Calculated properties

Within r²SCAN, the (11-20) facet of CaSb (space group R3m, #160) (7.2 Å thick film) is found to have a surface energy σ of 0.77 J/m². Within r²SCAN, the (110) surface of TiNb2As (space group I-4) (14.4 Å film) is found to have a surface energy σ of 1.68 J/m². Within r²SCAN, the (001) surface of TaRh (space group Pmma) (4.8 Å film) is found to have a surface energy σ of 2.23 J/m². Within HSE06, the (10-10) facet of Au3Ag3Al2 (space group P-62m, #189) (6.3 Å thick film) (remark: doubtful: it includes the strain energy of another functional's geometry) is found to have a surface energy σ of 1.07 J/m². Within PET-OMat-S (machine-learned potential), the (010) facet of TaIr5 (space group Cmmm, #65) (17.4 Å thick film) is found to have a surface energy σ of 2.44 J/m². The (11-20) surface of HgPbO3 (space group R-3) (8.7 Å film) was studied in MACE-MPA-0 (machine-learned potential), where its surface energy σ equals 0.57 J/m². The (001) facet of Na3Ca2BiO6 (space group Fddd, #70) (5.0 Å thick film) was studied in OFR2 (remark: doubtful: it includes the strain energy of another functional's geometry), where its surface energy σ equals 1.08 J/m². The (11-20) facet of corundum-type vanadium trioxide (7.2 Å thick film) was studied in r²SCAN (remark: doubtful: the cells may be in different spin or electronic states, so their differences needn't come from the stated change), where its surface energy σ equals 1.47 J/m². The (100) facet of In2Al3Sb5 (space group Imm2, #44) (8.9 Å thick film) was studied in PET-MAD-S 1.6 (machine-learned potential), where its surface energy σ equals 0.56 J/m². The (100) facet of FrAgF5 (space group C2/m, #12) (4.4 Å thick film) was studied in HISS (remark: doubtful: it includes the strain energy of another functional's geometry), where its surface energy σ equals 0.06 J/m². The (100) facet of Ag2SnS2Te (space group Cmc21, #36) (18.4 Å thick film) was studied in LDA (remark: doubtful: it includes the strain energy of another functional's geometry), where its surface energy σ equals 0.25 J/m². The (100) facet of PdAgF4 (space group C2/m, #12) (14.3 Å thick film) was studied in HSE06 (remark: doubtful: it includes the strain energy of another functional's geometry), where its surface energy σ equals 0.04 J/m². Within PBEsol, the (010) facet of CdHg2Zn2Te5 (space group R3m, #160) (4.5 Å thick film) is found to have a surface energy σ of 0.19 J/m². The (001) surface of NbNiGe (space group I4/mmm) (6.4 Å film) was studied in HSE06 (remark: doubtful: it includes the strain energy of another functional's geometry), where its surface energy σ equals 2.12 J/m². The (010) facet of Cs2AgVS4 (space group Fddd, #70) (17.4 Å thick film) was studied in HSE06, where its surface energy σ equals 0.20 J/m². Within PET-OMat-S (machine-learned potential), the (110) facet of V2NbTa2C5 (space group I4/mmm, #139) (6.5 Å thick film) is found to have a surface energy σ of 1.10 J/m². Within r²SCAN, the (101) facet of Cs2SCl4Br2 (space group I4/mmm, #139) (11.9 Å thick film) is found to have a surface energy σ of 0.09 J/m². Within MS1, the (0001) surface of U2N3 (space group P-3m1) (5.7 Å film) (remark: doubtful: it includes the strain energy of another functional's geometry) is found to have a surface energy σ of 1.08 J/m². The (001) facet of V4Pd5 (space group I4/mmm, #139) (5.5 Å thick film) was studied in HSE06 (remark: doubtful: it includes the strain energy of another functional's geometry), where its surface energy σ equals 1.71 J/m². The (100) surface of Rb2PdH4 (space group I4/mmm) (12.0 Å film) was studied in AM05 (remark: doubtful: it includes the strain energy of another functional's geometry), where its surface energy σ equals 0.22 J/m². The (100) surface of SrHfPt (space group P4/nmm) (4.7 Å film) was studied in PBEsol, where its surface energy σ equals 1.02 J/m². The (101) facet of Ca2ScPd3 (space group P4/mmm, #123) (9.6 Å thick film) was studied in PBEsol, where its surface energy σ equals 1.31 J/m². Within PET-OMat-S (machine-learned potential), the (010) facet of PtPdIn (space group C2/m, #12) (8.2 Å thick film) is found to have a surface energy σ of 1.22 J/m². The (010) facet of TaSiC2 (space group Cm, #8) (4.9 Å thick film) was studied in HSEsol (remark: doubtful: it includes the strain energy of another functional's geometry), where its surface energy σ equals 2.15 J/m².